LaCuOSe [P4/nmm, #129] by r2SCAN with spin–orbit coupling -> intrinsic charge-carrier density (n_i, 900 K) 1.7e+15 per cm³
delafossite AgRhO2 [R-3m, #166] by r2SCAN with spin–orbit coupling (remark: The undoped crystal's own electrons and holes change the coefficient by 10 μV/K or more up to 10¹⁸ per cm³ at 600 K and up to 10¹⁹ at 900 K, and the second set's often at heavier doping and lower temperature too. Those values, of which some even have their sign reversed, hang on the gap, and on giving electrons and holes the same relaxation time. r2SCAN usually makes a gap too narrow. HSE06 gives these bands a gap of 2.12 eV) -> intrinsic charge-carrier density (n_i, 600 K) 1.2e+17 per cm³, intrinsic charge-carrier density (n_i, 900 K) 3.6e+18 per cm³
Ag2GeTe2S [Cmc21, #36] by HSE06 with spin–orbit coupling -> intrinsic charge-carrier density (n_i, 600 K) 7.1e+16 per cm³, intrinsic charge-carrier density (n_i, 900 K) 1.4e+18 per cm³
L12 ZrPt3 by HSE06 with spin–orbit coupling -> intrinsic charge-carrier density (n_i, 300 K) 5.2e+20 per cm³, intrinsic charge-carrier density (n_i, 600 K) 5.3e+20 per cm³, intrinsic charge-carrier density (n_i, 900 K) 5.6e+20 per cm³
Sr2Cu2ZrS5 [C2/m, #12] by r2SCAN with spin–orbit coupling (remark: The undoped crystal's own electrons and holes change the coefficient by 10 μV/K or more up to 10¹⁸ per cm³ at 300 K, up to 10¹⁹ at 600 K and up to 10²⁰ at 900 K, and the second set's often at heavier doping and lower temperature too. Those values, of which some even have their sign reversed, hang on the gap, and on giving electrons and holes the same relaxation time. r2SCAN usually makes a gap too narrow. HSE06 gives these bands a gap of 0.91 eV) -> intrinsic charge-carrier density (n_i, 300 K) 7.4e+16 per cm³, intrinsic charge-carrier density (n_i, 600 K) 4.5e+18 per cm³, intrinsic charge-carrier density (n_i, 900 K) 2.6e+19 per cm³
cubic FeS2 by r2SCAN with spin–orbit coupling (remark: The undoped crystal's own electrons and holes change the coefficient by 10 μV/K or more up to 10¹⁸ per cm³ at 600 K and up to 10²⁰ at 900 K, and the second set's often at heavier doping and lower temperature too. Those values, of which some even have their sign reversed, hang on the gap, and on giving electrons and holes the same relaxation time. r2SCAN usually makes a gap too narrow; The holes are so heavy that they may hop rather than move in bands, which the calculation assumes) -> intrinsic charge-carrier density (n_i, 600 K) 6.4e+16 per cm³, intrinsic charge-carrier density (n_i, 900 K) 2.1e+18 per cm³
vacancy-ordered double perovskite Rb2TiBr6 by r2SCAN with spin–orbit coupling -> intrinsic charge-carrier density (n_i, 900 K) 4.7e+16 per cm³
Ag2ZnSnTeS3 [Cm, #8] by r2SCAN with spin–orbit coupling (remark: The undoped crystal's own electrons and holes change the coefficient by 10 μV/K or more up to 10¹⁹ per cm³ at 600 K and up to 10²⁰ at 900 K, and the second set's often at heavier doping and lower temperature too. Those values, of which some even have their sign reversed, hang on the gap, and on giving electrons and holes the same relaxation time. r2SCAN usually makes a gap too narrow. HSE06 gives these bands a gap of 0.89 eV) -> intrinsic charge-carrier density (n_i, 300 K) 1.2e+16 per cm³, intrinsic charge-carrier density (n_i, 600 K) 1.1e+18 per cm³, intrinsic charge-carrier density (n_i, 900 K) 6.8e+18 per cm³
Na2PtS2 [Cmc21, #36] by r2SCAN with spin–orbit coupling (remark: The undoped crystal's own electrons and holes change the coefficient by 10 μV/K or more up to 10¹⁸ per cm³ at 900 K, and the second set's often at heavier doping and lower temperature too. Those values hang on the gap, and on giving electrons and holes the same relaxation time. r2SCAN usually makes a gap too narrow. HSE06 gives these bands a gap of 2.26 eV) -> intrinsic charge-carrier density (n_i, 900 K) 9.3e+16 per cm³
Bi2GeSe4 [R-3m, #166] by r2SCAN with spin–orbit coupling (remark: The undoped crystal's own electrons and holes change the coefficient by 10 μV/K or more up to 10¹⁹ per cm³ at 600 K and up to 10²⁰ at 900 K, and the second set's often at heavier doping and lower temperature too. Those values hang on the gap, and on giving electrons and holes the same relaxation time. r2SCAN usually makes a gap too narrow. HSE06 gives these bands a gap of 0.33 eV) -> intrinsic charge-carrier density (n_i, 300 K) 4.3e+16 per cm³, intrinsic charge-carrier density (n_i, 600 K) 2e+18 per cm³, intrinsic charge-carrier density (n_i, 900 K) 1.3e+19 per cm³
Ag3GeF7 [Cm, #8] by r2SCAN with spin–orbit coupling (remark: The undoped crystal's own electrons and holes change the coefficient by 10 μV/K or more up to 10¹⁹ per cm³ at 900 K, and the second set's often at heavier doping and lower temperature too. Those values hang on the gap, and on giving electrons and holes the same relaxation time. r2SCAN usually makes a gap too narrow. HSE06 gives these bands a gap of 2.51 eV; The holes are so heavy that they may hop rather than move in bands, which the calculation assumes) -> intrinsic charge-carrier density (n_i, 900 K) 2e+17 per cm³
In3AsTeSe2 [Cm] by HSE06 with spin–orbit coupling -> intrinsic charge-carrier density (n_i, 600 K) 4.1e+14 per cm³, intrinsic charge-carrier density (n_i, 900 K) 3.1e+16 per cm³
Th3P4 [I-43d, #220] by r2SCAN with spin–orbit coupling (remark: The undoped crystal's own electrons and holes change the coefficient by 10 μV/K or more up to 10¹⁹ per cm³ at 600 K and up to 10²⁰ at 900 K, and the second set's often at heavier doping and lower temperature too. Those values, of which some even have their sign reversed, hang on the gap, and on giving electrons and holes the same relaxation time. r2SCAN usually makes a gap too narrow. HSE06 gives these bands a gap of 0.55 eV) -> intrinsic charge-carrier density (n_i, 300 K) 7.6e+15 per cm³, intrinsic charge-carrier density (n_i, 600 K) 1.6e+18 per cm³, intrinsic charge-carrier density (n_i, 900 K) 1.3e+19 per cm³
Zr2InC MAX phase by r2SCAN with spin–orbit coupling (remark: The undoped crystal's own electrons and holes change the coefficient by 10 μV/K or more up to 10²¹ per cm³ at 300 K, up to 10²¹ at 600 K and up to 10²¹ at 900 K, and the second set's often at heavier doping and lower temperature too. Those values hang on the overlap, and on giving electrons and holes the same relaxation time. r2SCAN can close a real gap. HSE06 gives these bands no gap) -> intrinsic charge-carrier density (n_i, 300 K) 8.1e+21 per cm³, intrinsic charge-carrier density (n_i, 600 K) 8.1e+21 per cm³, intrinsic charge-carrier density (n_i, 900 K) 8.1e+21 per cm³
hexagonal CdSe by HSE06 with spin–orbit coupling -> intrinsic charge-carrier density (n_i, 900 K) 2.6e+15 per cm³
MoO3 [Cmcm, #63] by HSE06 with spin–orbit coupling -> intrinsic charge-carrier density (n_i, 600 K) 4.6e+15 per cm³, intrinsic charge-carrier density (n_i, 900 K) 2.6e+17 per cm³